Simulation summary

According to r²SCAN, the 24 Zn atoms in amorphous oxide of In and Zn in the atomic ratio 2:1 (undefected host, quenched structure no. 5) (remark: not checked against measurements; a learned potential made the glass) has a mean initial-state Zn 1s BE shift of the 17 atoms with 4 O nearest neighbors (vs. the overall Zn mean) of 0.03 eV and a mean initial-state Zn 1s BE shift of the 7 atoms with 5 O nearest neighbors (vs. the overall Zn mean) of -0.08 eV.
According to r²SCAN, the 14 Zn atoms in amorphous In-Ga-Zn oxide (In:Ga:Zn = 3:1:1) (defect-free, quenched sample 7) (remark: not checked against measurements; a learned potential made the glass) has a mean initial-state Zn 1s BE shift of the 11 atoms with 4 O nearest neighbors (vs. the overall Zn mean) of 0.00 eV and a mean initial-state Zn 1s BE shift of the 3 atoms with 5 O nearest neighbors (vs. the overall Zn mean) of -0.02 eV.